First-principles data

| Compound | Space group | System | Method | Defect formation enthalpy with the Fermi energy at midgap [eV] |
|---|---|---|---|---|
| cotunnite-type CaH2 | Pnma | Ca vacancy, in the growth that favours it most | r2SCAN with HSE06 band edges | 3.65 |